With LAK with a full core hole on r²SCAN geometries, we obtain for an O atom (neighbours Ga at 1.86 Å (which has 4 O), Ga at 1.88 Å (4 O), Zn at 1.90 Å (3 O); 2.85 Å from the defect) at an O vacancy (charge +2; the missing O was bonded to 1 In, 1 Ga and 2 Zn; nearest metals Ga at 2.5 Å, In at 2.6 Å, Zn at 2.6 Å, Zn at 3.4 Å and Ga at 3.5 Å) in amorphous In-Ga-Zn oxide (In:Ga:Zn = 1:2:1) (1 eV broadening, energy scale calibrated to ZnO's measured peak) (remark: not checked against measurements; a learned potential made the glass) an O K-edge σ_abs at peak 1 of 3 of 1.07 Mb, an O K-edge XAS peak cross-section (peak 2 of 3) of 0.76 Mb and an O K-edge XAS peak height (absolute cross section, 3rd of 3 peaks) of 0.86 Mb.

Calculations on an O atom (bonded to 3 In and 1 Zn; 3.27 Å from the defect) at an O vacancy with one H 2.9 Å away (charge -1; as H on metal; the missing O was bonded to 2 In, 1 Ga and 1 Zn; the metals nearest to the vacant site are Ga at 1.6 Å, In at 1.9 Å, Zn at 2.3 Å, In at 2.3 Å and Zn at 3.0 Å) in amorphous In-Ga-Zn oxide (In:Ga:Zn = 2:1:1) with LAK on r²SCAN geometries (remark: such values missed their lab check; a learned potential made the glass; it may ionize in a larger cell; metals trap two of the electrons, and in HSE06 such forms are almost never as stable as charge +1) yield an electric quadrupole coupling constant C_Q of the O-17 nucleus of 0.92 MHz.

With DD-PBE0 on HSE06 geometries, we obtain for Hg_Ge in diamond-cubic Ge (Fd-3m) (at the measured lattice, charge -1, spin 1/2, about Cs symmetry, nucleus: Ge with 3 Ge at 2.42 to 2.44 Å and 1 Hg at 2.59 Å, with the most spin) (remark: probably depends on the cell's size; sensitive to the k-mesh) a Voronoi spin population of the atom of 0.159 electrons.

Calculations on a Ga atom (with a share of the trapped electrons; neighbours O at 1.91, 1.95 and 1.95 Å; nearest metal Ga at 2.48 Å; 4.45 Å from the defect) at an O vacancy holding one H (charge -1; as H on metal; the missing O was bonded to 1 In and 3 Ga; nearest metals Ga at 1.8 Å, Ga at 2.0 Å, In at 2.5 Å, Ga at 2.5 Å and Ga at 3.1 Å) in a-InGaZnO (In:Ga:Zn = 1:4:1) with r2SCAN (remark: a learned potential made the glass; metals trap two of the electrons, and in HSE06 such forms are almost never as stable as charge +1) yield a number of s electrons gained within the atom's sphere on introducing the defect of 0.14.

With HSE06, we obtain for interstitial H near the Ge(001)/Al₂O₃ interface (0.3 Å into the Ge from interface 2, the lower (001) face of Ge against Al2O3, bonded to 1 O at charge +1, bonded to 1 O at charge -1) (remark: one site in one model; one charge is only metastable; its rebonding leaves an atom further out short of a bond; the H stays a proton, with its electrons on the stack's own atoms; its depth differs with its charge; this method missed its lab check; includes rebonding) a vertical CTL (0 → -1) referenced to the Ge VBM of 0.32 eV, a relaxation energy after the vertical transition from charge 0 to -1 of 1.78 eV and a mass-weighted atomic displacement on charge capture or emission, ΔQ (0/-1) of 15.6 amu^½ Å.

Calculations on oxygen vacancy (V_O) in amorphous indium tin oxide with In:Sn = 5:1 (mean of the values at the individual sites) with HSE06 (relaxed in HSE06) + transition-state theory with r²SCAN prefactors (remark: a learned potential made the glass; not checked against measurements) yield a log10 of the vacancy hop rate (s⁻¹), lowest-barrier hop, charge state +2, 100 °C of 3.1, a log10 of the vacancy hop rate (s⁻¹), lowest-barrier hop, charge state +2, 250 °C of 5.9 and a log10 of the vacancy hop rate (s⁻¹), lowest-barrier hop, charge state +2, 400 °C of 7.4.

With HSE06, we obtain for the (Liᵢ–Mg_Hf) defect complex in m-HfO₂ (minimum-energy configuration at every charge state) (remark: not checked against measurements) a lowest principal value of the force dipole tensor at defect charge q = -1, Fermi level at the top of the valence band (positive when it dilates the crystal) of -3.2 eV, an elastic dipole P_mid (intermediate eigenvalue, positive for outward expansion of the crystal), charge -1, E_F = VBM of -0.1 eV and a P_max(q = -1, E_F = E_VBM), largest eigenvalue of the elastic dipole tensor (positive = expansion) of 6.7 eV.

With ωB97M-V/SMD//B3LYP-D4, we obtain for the breaking of the Hf-O bond in a cluster model of HfO₂, Hf(OH)F₂-OHf(OH)₃, by HF with H₃O⁺ participation in the aqueous phase (1 M pre-complexed etchant, +3 explicit H2O, new metal-ligand bond forms first) (remark: this method missed its lab check; a structure keeps a stray imaginary mode; includes the metal's uptake of water; the metal may hold too few waters; forms with a further bridge, which can be much lower, were left out) a Gibbs free energy of the first transition state (Hf-F bond formation) relative to the separated reactants at 25 °C of -141.0 kJ mol⁻¹.